Calculated properties

At the DFT-LDA level, InBi (indium bismuthide) (P4/mmm) (at 1 GPa) shows a density of states N(E) averaged over approximately EF ± 0.2 eV of 0.580 states/eV per atom. At the r²SCAN level, CuAl (Pm-3m) shows a density of states N(E) averaged over approximately EF ± 0.2 eV of 0.287 states/eV per atom and an average vF of 9.051 10⁵ m/s. According to vdW-DF3-opt2, CaCu4P2 (R-3m) has a density of states N(E) averaged over approximately EF ± 0.2 eV of 0.205 states/eV per atom. According to r²SCAN, Ni3Li3Ga2 (Pmmm) has a density of states N(E) averaged over approximately EF ± 0.2 eV of 0.393 states/eV per atom. According to vdW-DF-cx, Sc3Au2Hg (P4/mmm) has a density of states N(E) averaged over approximately EF ± 0.2 eV of 0.791 states/eV per atom. According to GGA-PBEsol, TaMo7 (P4/mmm) (-1.6% uniaxial strain along [110]) (remark: doubtful) has a density of states N(E) averaged over approximately EF ± 0.2 eV of 0.518 states/eV per atom. According to OFR2, Pd5Sn (C2/m) (on the lattice of Au5Sn) has a density of states N(E) averaged over approximately EF ± 0.2 eV of 0.771 states/eV per atom. According to WC, Ta3Zr2CN4 (P3m1) has a density of states N(E) averaged over approximately EF ± 0.2 eV of 0.520 states/eV per atom.